Simulation summary

[r2SCAN meta-GGA] UPt2 (Cmcm, no. 63): theoretical fundamental gap including spin–orbit effects = 0.00 eV [experimental value: UPt2 (phase not stated): band gap 0 eV (a metal, no gap)]
[r2SCAN meta-GGA] V5Ru6Sb (C2/m): theoretical fundamental gap including spin–orbit effects = 0.00 eV
[r2SCAN meta-GGA] Ta14NbMo (Cmmm): theoretical fundamental gap including spin–orbit effects = 0.00 eV
[r2SCAN meta-GGA] Ti2Ni2PtCuAl2 (P-4m2, no. 115): theoretical fundamental gap including spin–orbit effects = 0.00 eV
[r2SCAN meta-GGA] CaW2Si2C (P4/mmm): theoretical fundamental gap including spin–orbit effects = 0.00 eV
[HSE06 hybrid DFT] La3AcH8 (Pm-3m, no. 221): theoretical fundamental gap including spin–orbit effects = 0.00 eV
[HSE06 hybrid DFT] LiTlPaS4 (P21/m): theoretical fundamental gap including spin–orbit effects = 0.00 eV
[r2SCAN meta-GGA] BaSrIrO4 (I4mm, no. 107): theoretical fundamental gap including spin–orbit effects = 0.00 eV
[r2SCAN meta-GGA] YRh2Sn (P4/mmm): theoretical fundamental gap including spin–orbit effects = 0.00 eV
[HSE06 hybrid DFT] PbCl3 (Pmmn, no. 59): theoretical fundamental gap including spin–orbit effects = 0.00 eV
[r2SCAN meta-GGA] BaAu2In2 (I4/mmm, no. 139): theoretical fundamental gap including spin–orbit effects = 0.00 eV
[HSE06 hybrid DFT] Pd2InTe3 (P-3m1): theoretical fundamental gap including spin–orbit effects = 0.00 eV
[HSE06 hybrid DFT] Ga4Bi3As (P-43m, no. 215): theoretical fundamental gap including spin–orbit effects = 0.00 eV
[HSE06 hybrid DFT] Ba3Ge2Te6 (I4/mmm, no. 139): theoretical fundamental gap including spin–orbit effects = 0.00 eV
[r2SCAN meta-GGA] TaRhPd2 (P4/mmm, no. 123): theoretical fundamental gap including spin–orbit effects = 0.00 eV
[r2SCAN meta-GGA] Mn2Ir5GaB2 (P4/mbm): theoretical fundamental gap including spin–orbit effects = 0.00 eV
[r2SCAN meta-GGA] Li3YBi2 (P-3m1, no. 164): theoretical fundamental gap including spin–orbit effects = 0.00 eV
[r2SCAN meta-GGA] MgNiRhSb (F-43m): theoretical fundamental gap including spin–orbit effects = 0.00 eV
[r2SCAN+rVV10] FeAuSb6 (C2/m): theoretical fundamental gap including spin–orbit effects = 0.00 eV
[r2SCAN meta-GGA] Ta2As (Pnnm, no. 58): theoretical fundamental gap including spin–orbit effects = 0.00 eV
[r2SCAN meta-GGA] Ta2Ru3Zn (P4/mmm, no. 123): theoretical fundamental gap including spin–orbit effects = 0.00 eV
[r2SCAN meta-GGA] Ba3LaSn2O9 (P-3m1, no. 164): theoretical fundamental gap including spin–orbit effects = 0.00 eV
[HSE06 hybrid DFT] Mg5Bi2 (C2/c): theoretical fundamental gap including spin–orbit effects = 0.00 eV
[r2SCAN meta-GGA] TiV4W3 (P4/mmm, no. 123): theoretical fundamental gap including spin–orbit effects = 0.00 eV